Calculated properties

According to r²SCAN on rescaled PBEsol geometries, a free-standing 1.27 nm diameter [2-1-10] nanowire of cobalt metal (P6₃/mmc, hexagonal) (30 atoms in one repeat length) has a largest local magnetic moment on any atom of 1.99 Bohr magnetons, an algebraically smallest magnetic moment on any atom (largest moment defined as positive) of 1.78 Bohr magnetons and a signed sum of atomic magnetic moments in the 30-atom cell of 55.94 Bohr magnetons.
At the r²SCAN level, a free-standing 0.96 nm diameter [111] nanowire of ruthenium monoaluminide (Pm3̄m, cubic) (modeled as a periodic Al₁₄Ru₁₄ cell of 28 atoms) (remark: magnetic here, unlike the bulk, perhaps spuriously; functionals differ widely on its moments) shows a largest local magnetic moment on any atom of 0.70 Bohr magnetons, an algebraically smallest magnetic moment on any atom (largest moment defined as positive) of -0.02 Bohr magnetons and a signed sum of atomic magnetic moments in the 28-atom cell of 5.12 Bohr magnetons.
At the RPBE on rescaled r²SCAN geometries level, a free-standing 0.44 nm thick (100) film of cobalt monosilicide (P2₁3, cubic) (8 atomic layers thick, both Co/Si surface layers 1.32 Å above the subsurface Co/Si layer as cut) (remark: functionals differ widely on its moments) shows a largest local magnetic moment on any atom of 1.03 Bohr magnetons, an algebraically smallest magnetic moment on any atom (largest moment defined as positive) of -0.01 Bohr magnetons and a signed sum of atomic magnetic moments in the 8-atom cell of 2.80 Bohr magnetons.
At the PBEsol on rescaled r²SCAN geometries level, a free-standing 1.75 nm thick (110) film of elemental rhodium (Fm3̄m, cubic) (thickness of 13 atomic planes) (remark: functionals differ widely on its moments) shows a largest local magnetic moment on any atom of 0.00 Bohr magnetons.